DFT results

With RPA@PBEsol on r²SCAN+rVV10 geometries, we obtain for a bilayer of WSSe (Se-W-S from the bottom) on WSSe (S-W-Se from the bottom) midway between AbA BcB and AbA CaC stacking (+2% in-plane biaxial strain, sites labeled bottom to top, uppercase for anions and lowercase for cations) (remark: not checked against measurements; sensitive to the layer spacing, which this method didn't relax) an energy measured from that of the AbA BcB registry of 13.38 meV per unit cell.